According to PBEsol, an extra H atom at an interstitial site in a stack of monoclinic HfO2(001) between TiN(111) electrodes (0.9 Å from the outermost electrode layer at interface 1, areal density 6.3×10¹³ cm⁻²) (remark: one site in one model; not checked against measurements) has an E^f at E_F of the metal electrode, vs. H2 molecules of -0.74 eV.
According to PBEsol, a Ta vacancy in a stack of amorphous HfO2 between TaN(001) electrodes (site in the electrode's interface layer (interface 1), CN(N) = 5, CN(O) = 1, 8.0×10¹³ cm⁻²) (remark: one site in one model; not checked against measurements) has a formation energy at the electrode's Fermi level (against bcc Ta) of 0.66 eV.